formula  symmetry  theory  remark  top optical phonon [cm⁻¹]
cubic MoNi  Pm-3m  MACE-MPA-0 (machine-learned potential)  without LO-TO splitting  123